DFT results

crystal; space group; system; functional; remark; result
CsCl-type TiZn(110) surface; -; 8.8 Å slab; GGA-PBE; doubtful: it includes the strain energy of another functional's geometry; surface energy 1.8 J/m2
Au3Mo2Pt3; P4mm, tetragonal; -; GGA-PBE; -; "elastic constant C33 222.0 GPa; elastic constant C44 13.42 GPa"